crystal & system & functional & remark & result \\
\hline
clean Cu(111) & HfCl4 adsorbed on a full inhibitor layer of phenylphosphonic acid (bound by PhPO3H2 → PC6H6O3* + ½ H2; 4.7 per nm²), less one molecule per cell,, slab cell with a surface area of 1.48 nm² & transition-state theory on optB88-vdW//r²SCAN+rVV10 & not checked against measurements; it binds more strongly between the inhibitors; with estimated vibrations & Arrhenius activation energy for molecular desorption (250 °C) 0.61 eV; log10 of the first-order rate constant for molecular desorption in s⁻¹ at 150 °C 9.1; log10 of the first-order rate constant for molecular desorption in s⁻¹ at 250 °C 10.6; log10 of the first-order rate constant for molecular desorption in s⁻¹ at 350 °C 11.5 \\
clean Ru(0001) & bis(cyclopentadienyl)cobalt adsorbed on a full inhibitor layer of bis(dimethylamino)dimethylsilane (bound by SiMe2(NMe2)2 → SiC6H17N2* + ½ H2; 1.9 per nm²), less one molecule per cell,, slab cell with a surface area of 1.57 nm² & transition-state theory on optB88-vdW//r²SCAN+rVV10 & not checked against measurements; with estimated vibrations & Arrhenius activation energy for molecular desorption (250 °C) 1.10 eV; log10 of the first-order rate constant for molecular desorption in s⁻¹ at 150 °C 4.7; log10 of the first-order rate constant for molecular desorption in s⁻¹ at 250 °C 7.2; log10 of the first-order rate constant for molecular desorption in s⁻¹ at 350 °C 8.9 \\
clean Mo(110) & bis(acetylacetonato)dicarbonylruthenium adsorbed, slab cell with a surface area of 1.54 nm² & transition-state theory on r²SCAN+rVV10 & the adsorbed molecule has a nearly broken bond & Arrhenius activation energy for molecular desorption (250 °C) 5.69 eV; base-10 logarithm of the Arrhenius A factor for non-dissociative desorption in s⁻¹ at 250 °C 21.5; log10 of the first-order rate constant for molecular desorption in s⁻¹ at 150 °C -46.3; log10 of the first-order rate constant for molecular desorption in s⁻¹ at 250 °C -33.3; log10 of the first-order rate constant for molecular desorption in s⁻¹ at 350 °C -24.5; log10 of the first-order rate constant for molecular desorption in s⁻¹ at 450 °C -18.2 \\
amorphous WO$_{3}$, OH coverage 4.1 nm⁻² (native WOx model) & HfCl4 adsorbed on a full inhibitor layer of trimethoxy(propyl)silane (bound by Si(nPr)(OMe)3 + H* → SiC5H13O2* + CH4O; 2.0 per nm²), less one molecule per cell,, slab cell with a surface area of 1.46 nm² & transition-state theory on HSE06-D3(BJ)//r²SCAN+rVV10 & not checked against measurements; one patch of a glass that a learned potential made; with estimated vibrations & Arrhenius activation energy for molecular desorption (250 °C) 1.63 eV; log10 of the first-order rate constant for molecular desorption in s⁻¹ at 150 °C -1.6; log10 of the first-order rate constant for molecular desorption in s⁻¹ at 250 °C 2.2; log10 of the first-order rate constant for molecular desorption in s⁻¹ at 350 °C 4.7 \\
clean W(110) & MoCl5 adsorbed on a full inhibitor layer of 1,2-ethanedithiol (bound by ethanedithiol → C2H5S2* + ½ H2; 3.4 per nm²), less one molecule per cell,, slab cell with a surface area of 1.48 nm² & transition-state theory on r²SCAN+rVV10 & not checked against measurements; the inhibitors move aside, over an unknown barrier; with estimated vibrations & Arrhenius activation energy for molecular desorption (400 °C) 5.63 eV; base-10 logarithm of the Arrhenius A factor for non-dissociative desorption in s⁻¹ at 400 °C 18.7; log10 of the first-order rate constant for molecular desorption in s⁻¹ at 250 °C -35.5; log10 of the first-order rate constant for molecular desorption in s⁻¹ at 400 °C -23.4; log10 of the first-order rate constant for molecular desorption in s⁻¹ at 550 °C -15.8 \\
amorphous Si3N4 with 4.3 NH2 and 4.3 NH per nm² & tris(acetylacetonato)rhodium adsorbed, 2.33 nm² cell & transition-state theory on rev-vdW-DF2//r²SCAN+rVV10 & not checked against measurements; one patch of a glass that a learned potential made; the slab has a lower form & Arrhenius activation energy for molecular desorption (250 °C) 0.82 eV; log10 of the first-order rate constant for molecular desorption in s⁻¹ at 150 °C 9.6; log10 of the first-order rate constant for molecular desorption in s⁻¹ at 250 °C 11.5; log10 of the first-order rate constant for molecular desorption in s⁻¹ at 350 °C 12.7 \\
amorphous Al$_{2}$O$_{3}$ surface bearing 7.2 OH groups per nm² & MoCl5 adsorbed on a full inhibitor layer of phenylphosphonic acid (bound by PhPO3H2 + OH* → PC6H6O3* + H2O; 3.6 per nm²), less one molecule per cell,, slab cell with a surface area of 1.11 nm² & transition-state theory on optB88-vdW//r²SCAN+rVV10 & not checked against measurements; one patch of a glass that a learned potential made; the reference layer relaxed to a lower form; the slab has a lower form; with estimated vibrations & Arrhenius activation energy for molecular desorption (400 °C) 1.19 eV; log10 of the first-order rate constant for molecular desorption in s⁻¹ at 250 °C 7.7; log10 of the first-order rate constant for molecular desorption in s⁻¹ at 400 °C 10.3; log10 of the first-order rate constant for molecular desorption in s⁻¹ at 550 °C 11.9 \\
amorphous HfO$_{2}$ with a surface F density of 6.7 nm⁻² & Mo(CO)6 adsorbed, slab cell with a surface area of 1.19 nm² & transition-state theory on optB88-vdW//r²SCAN+rVV10 & not checked against measurements; includes a rearrangement of the surface; one patch of a glass that a learned potential made; the slab has a lower form & Arrhenius activation energy for molecular desorption (250 °C) 0.82 eV; log10 of the first-order rate constant for molecular desorption in s⁻¹ at 150 °C 7.8; log10 of the first-order rate constant for molecular desorption in s⁻¹ at 250 °C 9.7; log10 of the first-order rate constant for molecular desorption in s⁻¹ at 350 °C 11.0; log10 of the first-order rate constant for molecular desorption in s⁻¹ at 450 °C 11.8 \\
clean (111) face of CoSi$_{2}$ exposing a Si-Co-Si triple layer & MoF6 adsorbed, slab cell with a surface area of 1.10 nm² & transition-state theory on r²SCAN+rVV10 & not checked against measurements; includes a rearrangement of the surface; the adsorbed molecule has a nearly broken bond & Arrhenius activation energy for molecular desorption (250 °C) 2.78 eV; base-10 logarithm of the Arrhenius A factor for non-dissociative desorption in s⁻¹ at 250 °C 16.2; log10 of the first-order rate constant for molecular desorption in s⁻¹ at 150 °C -17.0; log10 of the first-order rate constant for molecular desorption in s⁻¹ at 250 °C -10.6; log10 of the first-order rate constant for molecular desorption in s⁻¹ at 350 °C -6.3; log10 of the first-order rate constant for molecular desorption in s⁻¹ at 450 °C -3.3 \\
OH-terminated a-MoO$_{3}$ (4.1 OH/nm²) as a model for molybdenum native oxide & H2O adsorbed on a full inhibitor layer of bis(dimethylamino)dimethylsilane (bound by SiMe2(NMe2)2 + H* → SiC4H12N* + C2H7N; 2.0 per nm²), slab cell with a surface area of 1.46 nm² & transition-state theory on optB88-vdW//r²SCAN+rVV10 & r2SCAN+rVV10 missed its lab check on layers' densities and losses; one patch of a glass that a learned potential made & Arrhenius activation energy for molecular desorption (250 °C) 0.73 eV; log10 of the first-order rate constant for molecular desorption in s⁻¹ at 150 °C 7.8; log10 of the first-order rate constant for molecular desorption in s⁻¹ at 250 °C 9.5; log10 of the first-order rate constant for molecular desorption in s⁻¹ at 350 °C 10.6; log10 of the first-order rate constant for molecular desorption in s⁻¹ at 450 °C 11.4 \\
amorphous SiO$_{2}$ surface bearing 4.1 OH groups per nm² & MoCl5 adsorbed on a full inhibitor layer of (dimethylamino)dimethyl(octyl)silane (bound by SiMe2(nOct)(NMe2) + H* → SiC10H23* + C2H7N; 2.8 per nm²), less one molecule per cell,, slab cell with a surface area of 1.45 nm² & transition-state theory on HSE06-D3(BJ)//r²SCAN+rVV10 & not checked against measurements; a better pose may have been missed; one patch of a glass that a learned potential made; the reference layer relaxed to a lower form; the slab has a lower form; with estimated vibrations & Arrhenius activation energy for molecular desorption (400 °C) 0.61 eV; log10 of the first-order rate constant for molecular desorption in s⁻¹ at 250 °C 10.6; log10 of the first-order rate constant for molecular desorption in s⁻¹ at 400 °C 12.0; log10 of the first-order rate constant for molecular desorption in s⁻¹ at 550 °C 12.8 \\
Si(100)-(2×1), with one OH and one H on each dimer, and every OH on the same side of the row & tricarbonyl(2,3-dimethylbutadiene)ruthenium adsorbed, 1.18 nm² cell & transition-state theory on optB88-vdW//r²SCAN+rVV10 & not checked against measurements & Arrhenius activation energy for molecular desorption (250 °C) 0.74 eV; log10 of the first-order rate constant for molecular desorption in s⁻¹ at 150 °C 9.3; log10 of the first-order rate constant for molecular desorption in s⁻¹ at 250 °C 11.0; log10 of the first-order rate constant for molecular desorption in s⁻¹ at 350 °C 12.2; log10 of the first-order rate constant for molecular desorption in s⁻¹ at 450 °C 12.9 \\
bare TiN(100) slab & dicarbonyl(cyclopentadienyl)(ethyl)ruthenium adsorbed, slab cell with a surface area of 1.16 nm² & transition-state theory on r²SCAN+rVV10 & not checked against measurements & Arrhenius activation energy for molecular desorption (250 °C) 1.73 eV; base-10 logarithm of the Arrhenius A factor for non-dissociative desorption in s⁻¹ at 250 °C 19.5; log10 of the first-order rate constant for molecular desorption in s⁻¹ at 150 °C -1.1; log10 of the first-order rate constant for molecular desorption in s⁻¹ at 250 °C 2.9; log10 of the first-order rate constant for molecular desorption in s⁻¹ at 350 °C 5.5; log10 of the first-order rate constant for molecular desorption in s⁻¹ at 450 °C 7.4 \\
bare cubic TaN(100), distorted & MoO2Cl2 adsorbed on a full inhibitor layer of bis(dimethylamino)dimethylsilane (bound by SiMe2(NMe2)2 → SiC4H12N* + C2H6N*; 1.3 per nm²), slab cell with a surface area of 1.54 nm² & transition-state theory on rev-vdW-DF2//r²SCAN+rVV10 & not checked against measurements; its electronic state is in doubt; the ideal slab's distortion is peculiar to this cell; with estimated vibrations & Arrhenius activation energy for molecular desorption (400 °C) 4.44 eV; log10 of the first-order rate constant for molecular desorption in s⁻¹ at 250 °C -23.0; log10 of the first-order rate constant for molecular desorption in s⁻¹ at 400 °C -13.4; log10 of the first-order rate constant for molecular desorption in s⁻¹ at 550 °C -7.4 \\
hydroxylated m-ZrO$_{2}$(-111) with 4.5 × 10¹⁴ bridging OH/cm² & tris(acetylacetonato)ruthenium adsorbed, slab cell with a surface area of 1.33 nm² & transition-state theory on HSE06-D3(BJ)//r²SCAN+rVV10 & not checked against measurements; a lower, reacted state exists & Arrhenius activation energy for molecular desorption (250 °C) 1.55 eV; log10 of the first-order rate constant for molecular desorption in s⁻¹ at 150 °C 2.2; log10 of the first-order rate constant for molecular desorption in s⁻¹ at 250 °C 5.7; log10 of the first-order rate constant for molecular desorption in s⁻¹ at 350 °C 8.1; log10 of the first-order rate constant for molecular desorption in s⁻¹ at 450 °C 9.8 \\
2×1-reconstructed Ge(100) with both atoms of each dimer terminated by one H apiece & bis(ethylcyclopentadienyl)ruthenium adsorbed, slab cell with a surface area of 1.28 nm² & transition-state theory on r²SCAN+rVV10 & not checked against measurements & Arrhenius activation energy for molecular desorption (250 °C) 0.56 eV; base-10 logarithm of the Arrhenius A factor for non-dissociative desorption in s⁻¹ at 250 °C 17.3; log10 of the first-order rate constant for molecular desorption in s⁻¹ at 150 °C 10.6; log10 of the first-order rate constant for molecular desorption in s⁻¹ at 250 °C 11.9; log10 of the first-order rate constant for molecular desorption in s⁻¹ at 350 °C 12.8 \\
wurtzite CoO(0001) with 5.7 bridging OH per nm² (a model of cobalt's native oxide) & tricarbonyl(trimethylenemethane)ruthenium adsorbed on a full inhibitor layer of 3-hexyne (bound by hexyne + H* → C6H11*; 2.8 per nm²), less one molecule per cell,, 1.40 nm² cell & transition-state theory on r²SCAN+rVV10 & not checked against measurements; with estimated vibrations & Arrhenius activation energy for molecular desorption (250 °C) 0.59 eV; base-10 logarithm of the Arrhenius A factor for non-dissociative desorption in s⁻¹ at 250 °C 17.6; log10 of the first-order rate constant for molecular desorption in s⁻¹ at 150 °C 10.5; log10 of the first-order rate constant for molecular desorption in s⁻¹ at 250 °C 11.9; log10 of the first-order rate constant for molecular desorption in s⁻¹ at 350 °C 12.8 \\
bare (001) surface of tetragonal β-Mo$_{2}$N-type W$_{2}$N & MoO2Cl2 adsorbed on a full inhibitor layer of (dimethylamino)trimethylsilane (bound by SiMe3(NMe2) → SiC5H14N* + ½ H2; 2.0 per nm²), slab cell with a surface area of 1.46 nm² & transition-state theory on r²SCAN+rVV10 & not checked against measurements; its electronic state is in doubt; the slab has a lower form; with estimated vibrations & Arrhenius activation energy for molecular desorption (400 °C) 6.21 eV; base-10 logarithm of the Arrhenius A factor for non-dissociative desorption in s⁻¹ at 400 °C 19.4; log10 of the first-order rate constant for molecular desorption in s⁻¹ at 250 °C -40.5; log10 of the first-order rate constant for molecular desorption in s⁻¹ at 400 °C -27.1; log10 of the first-order rate constant for molecular desorption in s⁻¹ at 550 °C -18.6 \\
clean Rh(111) & tetrakis(dimethylamido)hafnium adsorbed on a full inhibitor layer of (dimethylamino)trimethylsilane (bound by SiMe3(NMe2) → SiC5H14N* + ½ H2; 2.0 per nm²), less one molecule per cell,, slab cell with a surface area of 0.99 nm² & transition-state theory on optB88-vdW//r²SCAN+rVV10 & not checked against measurements; its electronic state is in doubt; r2SCAN+rVV10's magnetism here may be an artefact; with estimated vibrations & Arrhenius activation energy for molecular desorption (250 °C) 1.23 eV; log10 of the first-order rate constant for molecular desorption in s⁻¹ at 150 °C 4.5; log10 of the first-order rate constant for molecular desorption in s⁻¹ at 250 °C 7.3; log10 of the first-order rate constant for molecular desorption in s⁻¹ at 350 °C 9.2 \\
amorphous TiO$_{2}$ carrying chemisorbed O-Ru(C$_{6}$H$_{6}$)(chd·H)* (from Ru(C$_{6}$H$_{6}$)(chd) + O-H*, H added to chd), 4.1 OH per nm² & H2 adsorbed, slab cell with a surface area of 1.46 nm² & transition-state theory on HSE06-D3(BJ)//r²SCAN+rVV10 & not checked against measurements; one patch of a glass that a learned potential made & Arrhenius activation energy for molecular desorption (250 °C) 0.03 eV; log10 of the first-order rate constant for molecular desorption in s⁻¹ at 150 °C 12.6; log10 of the first-order rate constant for molecular desorption in s⁻¹ at 250 °C 12.6; log10 of the first-order rate constant for molecular desorption in s⁻¹ at 350 °C 12.7; log10 of the first-order rate constant for molecular desorption in s⁻¹ at 450 °C 12.7 \\